LAK on r²SCAN geometries predicts that a Ga atom (bonded to 4 O; 2.76 Å from the defect) at an O vacancy (charge +2; the missing O was bonded to 1 Ga and 3 Zn; nearest metals Zn at 2.3 Å, Zn at 2.5 Å, Zn at 2.6 Å, Ga at 2.8 Å and Zn at 3.2 Å) in In-Ga-Zn oxide (amorphous, 1:3:6 metal atomic ratio) (remark: such values missed their lab check; a learned potential made the glass; includes a lasting rearrangement of the glass) has a C_Q(⁷¹Ga) of -19.5 MHz.
DFT-HSE06 predicts that Mg substituting for Si next to Ga substituting for Si in 4H-silicon carbide (space group P63mc) (charge-state-specific ground-state geometry) (remark: the pair may not be bound; not checked against measurements) has a change in defect formation energy at -1.5% volumetric strain under hydrostatic deformation, charge state -2, Fermi level at the VBM of 274 meV, a change in defect formation energy at +1.5% volumetric strain under hydrostatic deformation, charge state -2, Fermi level at the VBM of -272 meV, a formation energy at -2% (001) biaxial strain relative to the unstrained crystal, charge state -2, Fermi level at the valence band maximum of 634 meV, a formation energy at +2% (001) biaxial strain relative to the unstrained crystal, charge state -2, Fermi level at the valence band maximum of -984 meV, a ΔE_form (-1% strain, uniaxial stress ∥ [100], q = -2, EF at VBM, most stable orientation) of 17 meV and a ΔE_form (+1% strain, uniaxial stress ∥ [100], q = -2, EF at VBM, most stable orientation) of -238 meV.